Computed values

At the r2SCAN+rVV10 level, monolayer MoSe2 on a polar monolayer of CuBiP2Se6 (2×2 on 1×1 cells, the polar layer strained to fit) (remark: not checked against measurements) shows a biaxial strain in the CuBiP₂Se₆ layer of 0.71 %, a magnitude of the electrostatic potential step across a lone CuBiP2Se6 layer on this lattice of 0.281 V and a biaxial strain in the MoSe₂ layer of 0.00 %.